Calculated properties

Ru_i in amorphous La2Hf2O7 (q = +2, ensemble mean over amorphous models, lowest-energy site in each) was studied in r2SCAN (remark: a learned potential made the glass), where its q_Bader(Ru) equals 1.02 e and its total magnetic moment equals 2 μ_B.

Ruthenium diffusing by the vacancy mechanism in IrAl (Pm-3m) (substituting for Ir, as a complex with a vacant Ir site) was studied in r2SCAN, where its Bader charge of Ru in the lowest-energy configuration equals -1.84 e, its magnetic moment of the ruthenium atom in the minimum-energy configuration equals 0 μ_B, its defect-induced volume change upon relaxation, lowest-energy state equals -6.7 Å^3, its closest Ru-Al contact in the lowest-energy structure equals 2.56 Å and its closest Ru-Ir contact in the lowest-energy structure equals 3.00 Å.

Within r2SCAN, an added Ru atom in NiSi2 (Fm-3m) (having taken the site of one Ni, which it pushed off) is found to have a Ru Bader charge of -1.36 e, a local magnetic moment on Ru of 0 μ_B, a relaxation volume ΔV_rel of 9.8 Å^3, a d_min(Ru-Si) of 2.41 Å and a d_min(Ru-Ni) of 2.76 Å.

Within r2SCAN on r2SCAN+rVV10 geometries, a Ru atom (in HO3Ru; bonded to 3 O, and to 2 Ge of the surface) of reacted RuO4 (split into GeHO3Ru (with GeH from the slab, on Ge) and O (on Ge)) on Ge(100)-(2×1) with the dangling bond of every dimer atom saturated by one H (adsorbed at an areal density of 0.78/nm²) (remark: other products may be lower; less sure, as electrons probably drifted into a level that the hole pulls down) is found to have a Bader charge of Ru with the core hole (hole charge included) of 0.76 e and an adsorbate Bader electron gain in the core-hole state (overstates charge transfer) of 1.06.